Simulation summary

According to ωB97M-V/SMD//B3LYP-D4, the third transition state in the aqueous cleavage of the Si-N bond of Si(NHSiH3)2(OH)-NHSiH3 (a cluster model of silicon nitride) by HF with HCl (3 further explicit waters, etchant at 1 mol/L, its parts already together, associative path; at this point: Si-N breaks) has a Si-N Wiberg bond order (bond to the leaving group) of 0.16, an intrinsic atomic orbital charge on the central Si of 1.87 e and an intrinsic atomic orbital charge on the leaving N of -0.99 e.
At the transition-state theory on PBE0-D3(BJ) level, the gas-phase reaction Ge(NMe2)4 + H2S → Ge(NMe2)3(SH) + HNMe2 (remark: not checked against measurements; the barrier from the reactants' complex may be much higher) shows a log10 of the rate per molecule in s⁻¹ under 100 Pa of the co-reactant (200 °C) of -4.1, a log10 of the rate per molecule in s⁻¹ under 100 Pa of the co-reactant (300 °C) of -3.0 and a log10 of the rate per molecule in s⁻¹ under 100 Pa of the co-reactant (400 °C) of -2.2.
At the HSE06 hybrid DFT level, O vacancy with added H near the amorphous HfO$_{2}$/amorphous InGaZnO$_{4}$ interface (1.1 Å into the a-HfO$_{2}$ from interface 1) (remark: one site in one model; a nearby site is lower; a lower state of another sort isn't counted; a lower structure may be missing; the passivant doesn't stay bonded at the defect; its depth differs with its charge; not checked against measurements) shows a binding energy (positive if bound) relative to a free H atom (charge +2 before and after) of 2.50 eV.
According to optB88-vdW//r2SCAN+rVV10, the reaction HfCl4 → HfCl3* + Cl* at a full inhibitor layer of trimethoxy(propyl)silane (bound by Si(nPr)(OMe)3 → SiC5H13O2* + CH2O* + ½ H2; 2.0 per nm²) on pristine W(110) (1.48 nm² surface unit cell) (remark: not checked against measurements; the inhibitors move aside, over an unknown barrier) has a reaction energy (from the separated reactants to the adsorbed products) of -1.31 eV.